{"compound": "LuSBr", "space_group": "Pmmn, No. 59", "method": "HSE06 hybrid DFT", "calculated direct band gap [eV]": 3.80}
{"compound": "Cs2WSe4", "space_group": "I41/a", "method": "HSE06 hybrid DFT", "calculated direct band gap [eV]": 2.83}
{"compound": "NaCaYS3", "space_group": "Imm2, No. 44", "method": "r2SCAN meta-GGA", "calculated direct band gap [eV]": 2.83}
{"compound": "B2S2O9", "space_group": "C2", "method": "r2SCAN+rVV10", "calculated direct band gap [eV]": 7.94}